PBEsol predicts that a (11-20)-oriented ScZnInO4 surface (R3m) (8.6 Å slab) (remark: doubtful: it includes the strain energy of another functional's geometry) has a surface energy of 1.1 J/m².

PBE+D3(BJ) gives a (110)-oriented Al surface (Fm-3m) (5.7 Å slab) a surface energy of 1.3 J/m². When Al (Fm-3m) is measured, the mean surface energy is 1.1 J/m² (300 K, approximate).

MACE-MPA-0 (machine-learned potential) gives a (110)-oriented rutile-type SiO2 surface (5.9 Å slab) a surface energy of 0.8 J/m². As measured, SiO2 (amorphous) has a mean surface energy of 0.26 J/m² (siloxane (Si-O-Si) surface).

EAM (force field) gives a (110)-oriented alpha′-FeCo surface (8.0 Å slab) a surface energy of 1.8 J/m².

SevenNet-0+D3(BJ) (machine-learned potential) gives a (100)-oriented ordered Ge0.5Si0.5O2 surface (P-42_1m) (8.5 Å slab) a surface energy of 1.3 J/m².

PBE+D3 gives a (11-20)-oriented Na6SbBi surface (P-6m2) (5.4 Å slab) (remark: doubtful: it includes the strain energy of another functional's geometry) a surface energy of 0.4 J/m².

TPSS predicts that a (110)-oriented rutile ZnF2 surface (6.8 Å slab) (remark: doubtful: it includes the strain energy of another functional's geometry) has a surface energy of 0.3 J/m².

revPBE predicts that a (11-20)-oriented layered α-LiAlO2 surface (8.5 Å slab) (remark: doubtful: it includes the strain energy of another functional's geometry) has a surface energy of 2.1 J/m².

PBE predicts that a (0001)-oriented beta-Si3N4 surface (5.9 Å slab) has a surface energy of 2.5 J/m². In the lab, Si3N4 (phase not stated) shows a mean surface energy of 1.8 J/m² (clean powder).

vdW-DF-C09 predicts that the (11-20) surface of TiSiC2 (P3m1) (8.0 Å film) (remark: doubtful: it includes the strain energy of another functional's geometry) has a surface energy of 2.5 J/m².

PBEsol predicts that a (100)-oriented ordered Ga0.5Al0.5N surface (P-4m2) (4.7 Å slab) has a surface energy of 2.3 J/m².

MACE-MPA-0 (machine-learned potential) gives the (11-20) surface of PtNiAl3 (P3m1) (8.3 Å film) a surface energy of 1.4 J/m².

PBEsol gives a (100)-oriented WTiO4 surface (Pmma) (3.9 Å slab) a surface energy of 0.7 J/m².

LDA predicts that a (001)-oriented bcc Mo surface (7.8 Å slab) (remark: doubtful: it includes the strain energy of another functional's geometry) has a surface energy of 3.9 J/m². Measurements on Mo (bcc, Im-3m) find a mean surface energy of 2.2 J/m².

r²SCAN gives the (110) surface of Si2N2O (Cmc21) (4.7 Å film) a surface energy of 2.0 J/m².

SevenNet-0+D3(BJ) (machine-learned potential) predicts that the (100) surface of ZrO2 (Pca21) (5.3 Å film) (remark: doubtful: the cells may differ in a second way, such as a distortion that only some of them made, so their differences needn't come from the stated change) has a surface energy of 1.3 J/m². In experiments on ZrO2 (amorphous), the mean surface energy is 0.5 J/m² (surface in air, drop solution calorimetry).

MACE-MPA-0 (machine-learned potential) predicts that the (001) surface of Li2CrO3 (C2/c) (7.0 Å film) has a surface energy of 1.2 J/m².

PBEsol gives a (110)-oriented ordered Sn0.5Ge0.5O2 surface (I4_1md) (9.2 Å slab) a surface energy of 1.1 J/m².

PET-MAD-S 1.6+D3(BJ) (machine-learned potential) predicts that the (100) surface of HfWO4 (P21) (14.9 Å film) has a surface energy of 1.7 J/m².

SevenNet-0 (machine-learned potential) gives a (100)-oriented Si2CGe surface (Pmn2_1) (9.7 Å slab) a surface energy of 0.7 J/m².

PET-OMAD-S (machine-learned potential) gives a (110)-oriented B2 RhAl surface (12.7 Å slab) a surface energy of 1.9 J/m².

BLYP predicts that a (101)-oriented CuO surface (P4_2/mmc) (10.1 Å slab) (remark: doubtful: it includes the strain energy of another functional's geometry) has a surface energy of 0.3 J/m².

vdW-DF2 gives the (110) surface of AuCu2Al (Pmmm) (6.6 Å film) a surface energy of 0.8 J/m².

r²SCAN gives a (001)-oriented B19 MoIr surface (14.4 Å slab) a surface energy of 2.6 J/m².